Calculated properties

| Crystal | Symmetry | System | Functional | Remark | Result |
|---|---|---|---|---|---|
| wurtzite GaN | - | Ta_i, net spin moment: 0 μB for charge +5, 1 μB for charge +4 | HISS | the same atoms are lower as another defect; an unsure charge correction; this method missed its lab check | (5+/4+) charge transition level above the VBM 0.97 eV; (5+/4+) charge transition level below the CBM 3.09 eV |
| HfO2 | Pca21 | Al on Hf's site next to Ta on Hf's site, in its lowest form at each charge | HSE06 | not checked against measurements | (1+/0) charge transition level above the VBM 0.88 eV; pressure coefficient of ε(+1/0) − E_V -3 meV/GPa; pressure derivative of the (+1/0) level depth below the conduction-band minimum 12 meV/GPa |